First-principles data

C16H12Ag2N8 in P-1
functional: r2SCAN+rVV10
bulk over shear modulus: 2.67
longitudinal sound speed: 3.41 km/s
transverse sound speed: 1.70 km/s
mean sound speed: 1.91 km/s
Debye temperature: 255 K
minimum lattice thermal conductivity: 0.76 W/(m K)

V3WMo3 in P21/m
functional: r2SCAN meta-GGA
absorption of a small sphere in water (400 to 700 nm): 10 μm²/μm³
absorption of a small sphere in water (700 to 1350 nm): 3.7 μm²/μm³

Li6Gd2UN6 in P-31m
functional: r2SCAN meta-GGA
hole mass (in the ab plane): 2.0 m_e
hole mass (along c): 0.76 m_e

Zr4Pd2N in Fd-3m
functional: r2SCAN meta-GGA
interband ε2 (3 eV): 15
interband ε2 (5 eV): 9.1